First-principles data

formula	space group	case	theory	remark	result
Ta$_5$VCr$_2$	#139	under biaxial strain of +1.5% in the (110) plane	DFT (r2SCAN)	-	(110) out-of-plane strain -1.754 %
Li5PTe	P4/mmm	-	hybrid DFT (HSE06)	doubtful	hole effective mass (harmonic mean over directions) 0.495 m₀
MoWSi$_4$	#129	under biaxial strain of -1% in the (001) plane	DFT (r2SCAN)	-	atomic volume 13.2 Å^3/atom
Ca2Cu2Cr2TeS5	Pm	-	SCAN+rVV10	doubtful: it includes the strain energy of another functional's geometry	heat of formation -1.17 eV per atom